Calculated properties

Calculations on pyrite-type ruthenium disulphide with PBEsol yield a reciprocal of the direction-averaged inverse hole effective mass of 0.903 m_0.
With PBE+D3(BJ), we obtain for ordered GaTe0.25Se0.625S0.125 [Pm] a reciprocal of the direction-averaged inverse hole effective mass of 0.201 m_0.
Calculations on In2ScAlN4 [Cm] with r2SCAN yield a reciprocal of the direction-averaged inverse hole effective mass of 1.364 m_0.
With PBE, we obtain for BaTiO3 [Amm2] (remark: doubtful) a reciprocal of the direction-averaged inverse hole effective mass of 1.224 m_0.
Calculations on YSc2InN4 [P2/m] with LAK yield a reciprocal of the direction-averaged inverse hole effective mass of 0.478 m_0.
With AM05, we obtain for AuBr (gold monobromide) [I41/amd] (at p = 4 GPa) a reciprocal of the direction-averaged inverse hole effective mass of 0.221 m_0.
Calculations on pyrochlore lutetium titanate [Fd-3m] (at p = 2 GPa) with vdW-DF2 (remark: doubtful) yield a reciprocal of the direction-averaged inverse hole effective mass of 1.190 m_0.
Calculations on CaHf2O5 [Cmcm] (+1.5% biaxial strain in the (001) plane, other dimensions held) with LDA (remark: doubtful) yield a reciprocal of the direction-averaged inverse hole effective mass of 1.416 m_0.
Calculations on Ga5AlAs6 [P3m1] (-1.6% uniaxial strain along [1-100]) with PBE yield a reciprocal of the direction-averaged inverse hole effective mass of 0.060 m_0, a strain energy per atom of 2.028 meV atom⁻¹ and a longitudinal stress in uniaxial tension (+) or compression (−) of -1.675 GPa.
With PBE+D3(BJ), we obtain for HfGeTi2O8 [Pmm2] (+2.25% shear deformation between [010] and [001]) a reciprocal of the direction-averaged inverse hole effective mass of 2.344 m_0, a strain energy per atom of 0.369 meV atom⁻¹ and a shear stress of 0.441 GPa.
Calculations on SnSi5Ge6 [P-4m2] with PBEsol (remark: doubtful: the gap is so narrow that the bands may be inverted) yield a reciprocal of the direction-averaged inverse hole effective mass of 0.117 m_0.
With PBE, we obtain for SnMoO5 [Pm] a reciprocal of the direction-averaged inverse hole effective mass of 2.097 m_0.
Calculations on ordered K0.5Cs0.5Cl0.5I0.5 [P4/mmm] (at p = 1 GPa) with WC (remark: doubtful) yield a reciprocal of the direction-averaged inverse hole effective mass of 0.866 m_0.
Calculations on LiSbWO6 [Imma] with r2SCAN (remark: doubtful) yield a reciprocal of the direction-averaged inverse hole effective mass of 2.562 m_0.
Calculations on Zr3Si3N8 [R-3m] (uniaxial ε_[11-20] = +1.5%, ε_⊥ = 0) with PBEsol (remark: doubtful) yield a reciprocal of the direction-averaged inverse hole effective mass of 0.632 m_0.
With PBEsol, we obtain for BaPbSn2O6 [P4/mmm] (remark: doubtful) a reciprocal of the direction-averaged inverse hole effective mass of 1.408 m_0.
Calculations on InAlO3 [R3c] (+4.5% biaxial strain in (0001), no Poisson relaxation) with PBE+D3 yield a reciprocal of the direction-averaged inverse hole effective mass of 2.743 m_0.
Experimentally, unstrained TiO2 (anatase, I41/amd) has a hole mass of 0.8 m_e (298 K). Calculations on TiO2 (titania) [P42/nmc] (fixed ZrO2 cell) with PBE yield a reciprocal of the direction-averaged inverse hole effective mass of 1.200 m_0.
With PBE, we obtain for Sr2ZrSnO6 [I4/m] ((110)-plane biaxial strain: +1%) (remark: doubtful) a reciprocal of the direction-averaged inverse hole effective mass of 2.121 m_0.
Calculations on anti-Ruddlesden-Popper Sr4P2O [I4/mmm] with PBE yield a reciprocal of the direction-averaged inverse hole effective mass of 0.626 m_0.
As measured, Si (Fd-3m) has a hole mass of 0.537 m_e. With PBE, we obtain for open-framework silicon (Si24) a reciprocal of the direction-averaged inverse hole effective mass of 0.298 m_0.
With PBE+D3(BJ), we obtain for B2NP [Cmm2] (at 1 GPa) a reciprocal of the direction-averaged inverse hole effective mass of 0.442 m_0.
With LDA+U, we obtain for Sr3VMnO8 [R3m] ((0001)-plane biaxial strain: +1%) a reciprocal of the direction-averaged inverse hole effective mass of 3.334 m_0 and a largest atomic spin magnetic moment of 1.891 Bohr magnetons.
With LDA, we obtain for Mg2GeO4 (magnesium orthogermanate) [P-3m1] a reciprocal of the direction-averaged inverse hole effective mass of 4.602 m_0.
Calculations on ordered Cd0.75Hg0.25Te [Pm] with PBE (remark: doubtful: the gap is so narrow that the bands may be inverted) yield a reciprocal of the direction-averaged inverse hole effective mass of 0.081 m_0.
Calculations on CuScHfTiO6 [R3] with r2SCAN (remark: doubtful) yield a reciprocal of the direction-averaged inverse hole effective mass of 3.830 m_0.
Calculations on ordered Mg0.5Zn0.5O [R-3m] (+3.6% shear deformation between [11-20] and [1-100]) with PBEsol yield a reciprocal of the direction-averaged inverse hole effective mass of 1.207 m_0.
Calculations on Cs2Zn3N2S [P6/mmm] with PBE (remark: doubtful: the gap is so narrow that the bands may be inverted) yield a reciprocal of the direction-averaged inverse hole effective mass of 0.658 m_0.
With r2SCAN+rVV10, we obtain for Mg2Sn3O8 [P63mc] a reciprocal of the direction-averaged inverse hole effective mass of 3.161 m_0.
Calculations on ScIn3O6 [R3] with PW91 (remark: doubtful) yield a reciprocal of the direction-averaged inverse hole effective mass of 2.004 m_0.
With PBEsol, we obtain for Cd4HfSnO8 [P2/m] (at p = 7.5 GPa) (remark: doubtful) a reciprocal of the direction-averaged inverse hole effective mass of 1.706 m_0.
With PBE, we obtain for YScInN3 [Pmmm] (remark: doubtful) a reciprocal of the direction-averaged inverse hole effective mass of 0.650 m_0.